Computed values

Zn4TeSe2S [I-42m] was studied in r²SCAN, where its heat of formation equals -0.79 eV per atom. Within r²SCAN, tetragonal Li8Au [I4/mmm, No. 139] is found to have a heat of formation of -0.17 eV per atom. Within r²SCAN, tetragonal CuCd3 [P42/mnm, No. 136] is found to have a heat of formation of 0.00 eV per atom. tetragonal Ta3Te2 [I4/mmm, No. 139] was studied in vdW-DF3-opt2, where its heat of formation equals -0.23 eV per atom. orthorhombic RbAg3Al2 [Cmcm, No. 63] was studied in r²SCAN, where its heat of formation equals -0.10 eV per atom. pyrochlore Y2Mo2O7 was studied in r²SCAN, where its heat of formation equals -2.91 eV per atom. Within r²SCAN+rVV10, triclinic La2B4O9 [P-1, No. 2] is found to have a heat of formation of -3.15 eV per atom. Within r²SCAN+rVV10, orthorhombic Cs2WSe4 [Pnma, No. 62] is found to have a heat of formation of -1.04 eV per atom. hexagonal YZnSn [P63/mmc, No. 194] was studied in r²SCAN, where its heat of formation equals -0.69 eV per atom. Zr3O3N2 [Cmcm] was studied in HSE06+D3, where its heat of formation equals -2.79 eV per atom. tetragonal PdAuPb4 [I422, No. 97] was studied in r²SCAN, where its heat of formation equals -0.14 eV per atom. Within r²SCAN+U, orthorhombic Cu2FeO4 [Imma, No. 74] is found to have a heat of formation of -0.96 eV per atom.